Computed values

| Formula | Case | Theory | Remark | Bond length F-Mo [Å] | Bond length F-Ta (to the surface) [Å] | Height above the adsorbate-free surface's top heavy atom [Å] |
|---|---|---|---|---|---|---|
| bare θ-TaN(0001), ending in Ta | F atom (in F4Mo; bonded to Mo, and to Ta of the surface; one of 2 alike) of reacted MoF6 (split into F4Mo (on Ta) and 2 × F (on Ta)), coverage 1.12 per nm² | r2SCAN+rVV10 | the surface is metastable, as it has a lower form; other products may be lower | 2.05 | 2.05 | 2.1 |